DFT results

At the ωB97X-D3(BJ) level, gaseous MnEt(CO)5⁺ (doublet, cation of: pentacarbonyl(ethyl)manganese) shows a Hirshfeld charge on the Mn atom of 0.04 e, a Hirshfeld charge on the ethyl ligand of 0.17 e, a least positive Hirshfeld charge on one carbonyl ligand of 0.13 e, a most positive Hirshfeld charge on one carbonyl ligand of 0.19 e, a Hirshfeld spin population on the Mn atom of 0.55 and a Hirshfeld spin population on the ethyl ligand of 0.42.